LAK on r²SCAN geometries predicts that an O atom (bonded to 2 Ga and 1 Zn at 1.86 to 1.90 Å) in amorphous InGaZnO4 of low density (5.53 g/cm³) (defect-free, quenched sample 6) (remark: such values missed their lab check; a learned potential made the glass) has a C_Q(¹⁷O) of 4.45 MHz.